Computed values

triclinic Fe10O11 in P-1 was studied in r2SCAN+U shifted to the HSE06 gap, where its computed onset above band gap equals 0.02 eV, its onset of direct absorption at 10 per μm equals 1.63 eV, its direct absorption at 589 nm equals 3.9 per μm and its efficiency of an ideal solar cell 0.5 μm thick by direct absorption equals 28.2 %.
triclinic C12H12F12 in P-1 was studied in r2SCAN+rVV10, where its elastic constant (C45) equals 2.2 GPa, its elastic constant (C46) equals 4.5 GPa and its elastic constant (C56) equals -0.1 GPa.